orthorhombic W2ReO9 (space group Cmmm, No. 65); PET-OMat-S (machine-learned potential); lowest optical phonon frequency at Γ (imaginary shown as negative): 72.07 cm⁻¹
rhombohedral ordered Ga0.5Al0.5N (space group R-3m, No. 166); PET-MAD-S 1.6 (machine-learned potential); lowest optical phonon frequency at Γ (imaginary shown as negative): 136.0 cm⁻¹
tetragonal InNaS (space group P4/mmm, No. 123); SevenNet-0 (machine-learned potential); lowest optical phonon frequency at Γ (imaginary shown as negative): -60.67 cm⁻¹
tetragonal ordered LiZn0.5Cd0.5P (space group P-4m2, No. 115), uniaxially strained by -2% along [100]; CHGNet 0.3.0 (machine-learned potential); lowest optical phonon frequency at Γ (imaginary shown as negative): 52.89 cm⁻¹